DFT results

[r2SCAN] underdense amorphous InGaZnO₄ of density 4.75 g/cm³, Ga atom (bonded to 4 O; 3.97 Å from the defect) at an O vacancy holding two H (charge 0; as two H on metals; the missing O was bonded to 2 In and 1 Ga; nearest metals Ga at 1.7 Å, In at 2.0 Å, In at 2.4 Å, Ga at 3.3 Å and Zn at 3.8 Å) (remark: not checked against measurements; a learned potential made the glass; with the core hole its sign may differ): initial-state Ga 1s core-level binding energy shift relative to the Ga average in the defect-free film = -0.06 eV, initial-state chemical shift of the Ga 1s XPS binding energy from the same atom's defect-free value = -0.40 eV